Relaxed structures from a DFT study of Sr on Zn's site in MgZnSe2 (P-4m2)

They can include metastable forms and reference structures, such as a clean host or a free molecule. Learned potentials proposed many of the starting structures, and made any amorphous part.

A periodic cell (12 Mg, 24 Se, 1 Sr and 11 Zn atoms, charge +4), relaxed in DD-RSH-CAM:
48
Lattice="-4.0806 -8.1612 -5.8158 4.0806 -8.1612 5.8158 -8.1612 4.0806 5.8158" pbc="T T T"
Se -3.898 -6.597 -3.857
Zn -6.257 -6.314 -2.881
Se -2.559 -7.727 -2.251
Se -5.999 -4.229 -1.66
Se -2.132 -11.983 -1.575
Se -6.325 -8.279 -1.478
Se -1.988 -3.293 -0.763
Mg -8.017 -4.281 -0.176
Mg -4.206 -8.157 -0.144
Mg -12.117 -4.135 -0.061
Mg -4.27 -4.082 0.141
Se -7.482 -2.141 1.159
Se -4.037 -10.171 1.388
Se -4.128 -6.199 1.45
Se -8.202 -6.172 1.486
Se -0.334 -2.045 1.467
Se -0.007 -6.174 1.619
Se -4.393 -2.009 1.551
Se 0.187 -10.502 1.747
Sr -9.695 -0.792 2.631
Zn -10.297 -6.001 2.689
Zn -6.078 -10.315 2.789
Zn -6.132 -6.333 2.848
Zn -2.086 -10.327 2.853
Zn -2.138 -6.156 2.868
Zn -2.299 -2.146 3.043
Zn 2.18 -9.782 3.155
Zn -6.163 -2.21 3.278
Se -1.865 -8.235 4.111
Se -6.039 -12.305 4.262
Se -6.026 -8.346 4.318
Se -2.164 -4.194 4.319
Se -6.226 -0.04 4.32
Se -6.257 -4.34 4.382
Se 2.106 -7.791 4.461
Mg -8.133 -7.749 5.44
Mg -3.831 -8.143 5.573
Mg -0.013 -8.151 5.808
Mg -0.082 -4.072 5.777
Mg -4.152 -4.239 5.86
Mg -4.207 -0.108 5.879
Mg -7.979 -0.097 6.043
Mg -7.746 -4.243 6.352
Se -0.009 -6.119 7.265
Se -4.106 -2.162 7.318
Se -4.135 -6.312 7.404
Zn -1.996 -6.166 8.686
Zn -6.062 -1.824 8.736

A periodic cell (12 Mg, 24 Se, 1 Sr and 11 Zn atoms, charge +3, net moment 1 μB), relaxed in DD-RSH-CAM:
48
Lattice="-4.0806 -8.1612 -5.8158 4.0806 -8.1612 5.8158 -8.1612 4.0806 5.8158" pbc="T T T"
Se -3.855 -6.593 -3.753
Zn -6.257 -6.362 -2.838
Se -2.515 -7.673 -2.083
Se -6.144 -4.22 -1.701
Se -2.072 -12.032 -1.486
Se -6.336 -8.301 -1.408
Se -2.248 -3.347 -0.831
Mg -8.16 -4.277 -0.187
Mg -4.224 -8.135 -0.081
Mg -12.136 -4.182 0.048
Mg -4.465 -4.162 0.119
Mg 0.028 -4.038 0.176
Se -7.665 -2.182 1.082
Se -4.077 -10.176 1.421
Se -8.181 -6.189 1.483
Se -4.103 -6.188 1.51
Se -3.918 -2.067 1.488
Se 0.099 -10.33 1.645
Se 0.011 -6.101 1.551
Se -0.018 -2.049 1.617
Sr -9.593 -0.861 2.717
Zn -6.129 -10.312 2.799
Zn -10.199 -5.976 2.822
Zn -2.111 -10.273 2.861
Zn -6.137 -6.308 2.864
Zn -2.06 -6.12 2.881
Zn -6.042 -2.202 2.883
Zn 2.061 -9.792 3.118
Zn -2.011 -2.15 3.054
Se -1.862 -8.2 4.138
Se -6.158 -12.333 4.229
Se -6.329 -0.137 4.224
Se -6.035 -8.33 4.303
Se -6.165 -4.234 4.261
Se -2.073 -4.195 4.378
Se 2.132 -7.813 4.465
Mg -8.096 -7.831 5.533
Mg -3.851 -8.191 5.588
Mg 0.019 -8.174 5.802
Mg -4.13 -4.216 5.831
Mg -4.311 -0.108 5.846
Mg -0.021 -4.114 5.855
Mg -7.751 -4.124 6.16
Se -0.035 -6.183 7.316
Se -4.139 -2.149 7.304
Se -4.213 -6.304 7.38
Zn -2.079 -6.209 8.687
Zn -6.081 -1.826 8.749

A periodic cell (12 Mg, 24 Se and 12 Zn atoms), relaxed in DD-RSH-CAM:
48
Lattice="-4.0806 -8.1612 -5.8158 4.0806 -8.1612 5.8158 -8.1612 4.0806 5.8158" pbc="T T T"
Zn -2.039 -10.179 -2.882
Zn -6.123 -6.1 -2.896
Zn -2.04 -6.09 -2.888
Se -2.034 -12.223 -1.484
Se -6.123 -8.142 -1.492
Se -2.04 -8.131 -1.489
Se -6.127 -4.062 -1.492
Se -2.039 -4.052 -1.483
Mg 0.002 -16.298 0.017
Mg -4.082 -12.23 0.012
Mg 0.003 -12.226 0.027
Mg -8.163 -8.145 0.017
Mg -4.084 -8.149 0.019
Mg -0.012 -8.139 0.015
Mg -8.164 -4.068 0.017
Mg -4.085 -4.066 0.015
Mg 0.002 -4.053 0.023
Se 0.002 -14.256 1.52
Se -4.083 -10.193 1.521
Se 0.006 -10.181 1.529
Se -8.164 -6.106 1.524
Se -4.084 -6.105 1.522
Se 0.001 -6.096 1.523
Se -8.164 -2.03 1.522
Se -4.08 -2.025 1.522
Se 0.002 -2.011 1.529
Zn -6.122 -10.19 2.923
Zn -2.039 -10.184 2.92
Zn 2.044 -10.177 2.926
Zn -6.124 -6.109 2.926
Zn -2.043 -6.105 2.924
Zn 2.042 -6.098 2.928
Zn -6.122 -2.028 2.923
Zn -2.042 -2.021 2.922
Se -6.122 -12.229 4.324
Se -6.123 -8.151 4.326
Se -2.048 -8.146 4.329
Se 2.043 -8.139 4.328
Se -6.121 -4.067 4.327
Se -2.045 -4.064 4.324
Se -6.123 0.012 4.327
Mg -4.087 -8.146 5.834
Mg -0.001 -8.148 5.829
Mg -4.082 -4.067 5.834
Se -4.081 -6.108 7.338
Se -0.004 -6.107 7.335
Se -4.082 -2.025 7.337
Zn -2.042 -6.111 8.74
